DFT results

| formula | case | method | remark | result |
|---|---|---|---|---|
| orthorhombic Si2N2O | interstitial Co diffusion, +1 charge state, unpaired electrons: 2 | HSE06 | this method missed its lab check | activation energy for migration along [0 0 1] 0.26 eV |
| zinc-blende BAs | interstitial Br diffusion, -1 charge state | RPA+ on HSE06's orbitals | this method missed its lab check | Em (3D) 1.09 eV |
| AlAs | P migration by the interstitial mechanism, zinc-blende, charge -1 | HSE06 | - | Em (3D) 1.04 eV |
| zinc-blende BN | interstitial Cl diffusion, +1 charge state | HSE06 | - | Em (3D) 2.86 eV |
| zinc-blende CdTe | Al–vacancy pair moving on the Cd sublattice, -1 charge state | r2SCAN | this method missed its lab check | Em (3D) 1.70 eV |
| zinc-blende InP | interstitial Ru diffusion, +1 charge state, unpaired electrons: 3 | RPA+ on r2SCAN's orbitals | The search reached its limit of time before it had tried every likely hop, so a lower path is likelier than usual | Em (3D) 0.56 eV |
| SiO2 | As migration by the interstitial mechanism, α-quartz, charge +1 | HSE06 | This record's closed shell isn't the defect's lowest state; In HSE06 the form with 2 unpaired electrons is 0.06 eV lower, and its own barrier is 0.20 eV; The lowest form's or the saddle's largest moves, in the smaller cell and then in HSE06, add up to over 0.8 Å, so HSE06's value is less sure; r2SCAN's value in the smaller cell, where this and the later corrections are taken, differs from the larger cell's by 0.29 eV; In earlier runs, with structures that HSE06 relaxed itself, its barrier was 0.55 eV, so r2SCAN's may not suit this or the later methods; this method missed its lab check | activation energy for migration along [0 0 1] 0.45 eV |
| β-Ga2O3 | interstitial vanadium diffusion, +3 charge state, unpaired electrons: 2 | r2SCAN | In r2SCAN a form with the displaced host atom further from the guest, or the host further rearranged, lies up to 0.2 eV below the lowest compact form | migration barrier Em in the [0 0 1] direction 0.72 eV; upper limit on E_mig for 3D diffusion 1.44 eV |
| θ-Al2O3 | Y–vacancy pair moving on the Al sublattice, -3 charge state | r2SCAN | - | migration barrier Em in the [0 1 0] direction 3.07 eV; diffusion barrier in the (1 0 0) plane (upper limit) 3.27 eV; upper limit on E_mig for 3D diffusion 3.63 eV |
| zinc-blende ZnS | interstitial Zr diffusion, +2 charge state | RPA+ on HSE06's orbitals | this method missed its lab check | Em (3D) 0.78 eV |
| diamond-cubic Si | interstitial Mn diffusion, +1 charge state, unpaired electrons: 4 | CCSD(T) embedded in RPA+ | - | Em (3D) 0.73 eV |
| fcc Ag | interstitial F diffusion | r2SCAN | - | Em (3D) 0.29 eV |